Simulation summary

r2SCAN meta-GGA run on HfCuGe in Pnma, (100) surface, ending in half a plane of Hf over Hf and, on the other side, ending in half a plane of Hf over Cu finished: mean surface energy = 2.12 J/m², mean tensile surface stress averaged over directions = 0.5 N/m